DFT results

RPBE ΔSCF on r2SCAN+rVV10 geometries predicts that a surface Ir atom (bonded to O and 9 Ir, and to O of the adsorbate; 1.1 Å below the adsorbate-free surface's top heavy atom; one of 2 alike) beside adsorbed atomic O on Ir(111), with a quarter layer of O in fcc hollows (2×2) (coverage 0.98 per nm²) has a core-level Ir 4f7/2 binding energy (from the Fermi level, calibrated to one measured line) of 61.01 eV and a core-level Ir 4f7/2 binding-energy shift (relative to the substrate's own line) of 0.20 eV.